First-principles data

| Compound | Space group | Functional | Remark | Energy of mixing from Ag2CuPS4 and Li2CuPS4 in the Aem2 structure [meV/atom] |
|---|---|---|---|---|
| LiAg3Cu2P2S8 | C2 | PBEsol+D3(BJ) | doubtful: it includes the strain energy of another functional's geometry | -7.296 |